Simulation summary

With r2SCAN, we obtain for Sr2NiIrZn6 in R-3m a wavelength (dip in reflectance) of 440 nm and a reflectance (dip in reflectance) of 41 %. With r2SCAN, we obtain for Sc3Pd4Al2 in P-3m1 a wavelength (dip in reflectance) of 420 nm and a reflectance (dip in reflectance) of 38 %. With r2SCAN, we obtain for ScHf5Fe6 in Immm a wavelength (dip in reflectance) of 520 nm and a reflectance (dip in reflectance) of 47 %. With r2SCAN, we obtain for MgCuAl in Fmmm a wavelength (dip in reflectance) of 660 nm and a reflectance (dip in reflectance) of 70 %. Calculations on Ca2PtAl in R3m with r2SCAN+rVV10 yield a wavelength (dip in reflectance) of 510 nm and a reflectance (dip in reflectance) of 49 %. Calculations on Ba3Zn2Ge4 in C2/m with r2SCAN yield a wavelength (dip in reflectance) of 420 nm and a reflectance (dip in reflectance) of 40 %. Calculations on Co2HfIn in P4/mmm with r2SCAN yield a wavelength (dip in reflectance) of 740 nm and a reflectance (dip in reflectance) of 46 %. Calculations on MnFe3 in Fm-3m with r2SCAN yield a wavelength (dip in reflectance) of 450 nm and a reflectance (dip in reflectance) of 43 %. Calculations on ScHf2Pt3 in Pmmn with r2SCAN yield a wavelength (dip in reflectance) of 400 nm and a reflectance (dip in reflectance) of 26 %. With r2SCAN, we obtain for SrCaNi4Sn2 in P-6m2 a wavelength (dip in reflectance) of 600 nm and a reflectance (dip in reflectance) of 42 %. With r2SCAN, we obtain for β-lanthanum a wavelength (dip in reflectance) of 650 nm and a reflectance (dip in reflectance) of 67 %. Calculations on L21 Co2VAl with r2SCAN yield a wavelength (dip in reflectance) of 430 nm and a reflectance (dip in reflectance) of 62 %. With r2SCAN, we obtain for CaCuZn4 in Pmma a wavelength (dip in reflectance) of 560 nm and a reflectance (dip in reflectance) of 63 %. With r2SCAN, we obtain for Sr4Pd3Si in Pmm2 a wavelength (dip in reflectance) of 440 nm and a reflectance (dip in reflectance) of 37 %. Calculations on SrZnSi2 in Cmcm with r2SCAN yield a wavelength (dip in reflectance) of 460 nm and a reflectance (dip in reflectance) of 43 %. Calculations on Ag6F5 in C2/m with r2SCAN yield a wavelength (dip in reflectance) of 420 nm and a reflectance (dip in reflectance) of 10 %.